Simulation summary

crystal, case, functional, remark, valence band maximum below the vacuum level [eV]
Sc2Se2Te, sheet, HSE, -, 5.97
MoSSe, "sheet, +2% equibiaxial in-plane strain", GGA-PBE, doubtful, 5.91
aluminium thiophosphate (AlPS4), "sheet, constrained to the CrPS4 lattice", HSE, -, 6.86
GaSbSeTe2, sheet, PBE+D4, doubtful, 5.11
HgZnCl4, sheet, PBE+D3(BJ), -, 7.55
ordered Hf0.5Zr0.5S2, "sheet, uniaxial strain of +2.4% parallel to the shortest primitive vector", HSE06@PBE, -, 6.88
GST-124 (GeSb2Te4), "sheet, +2% equibiaxial in-plane strain", HSE, doubtful, 4.88
SnSb2S2Te2, "sheet, +4% equibiaxial in-plane strain", rSCAN, doubtful, 5.53
HfSn3Se6S2, sheet, GGA-PBE, -, 5.94
Sb2Te3, sheet, HSE, -, 5.27
WMoSe3Te, "sheet, uniaxial strain of -1.5% parallel to the shortest primitive vector", HSE06@PBE, doubtful, 5.37
GeAsSe, sheet, LDA, -, 5.86
ZrTe2O8, sheet, RPBE, -, 8.44
SnPtS4, sheet, rSCAN, -, 6.42
WMoS2Te2, "sheet, +2% equibiaxial in-plane strain", GGA-PBEsol, -, 5.18
cuprous iodide (CuI), sheet, LDA, -, 4.82